Simulation summary

CsBaIrH₆ (F-43m, No. 216) was studied in MACE-MPA-0 (machine-learned potential), where its lowest optical phonon at the zone centre (negative if imaginary) equals 60.05 cm⁻¹.
A neutral H interstitial in CsNaC2 (Pbcm) (32-atom cell, from the pure elements) was studied in SevenNet-0 (machine-learned potential), where its formation energy equals -0.71 eV.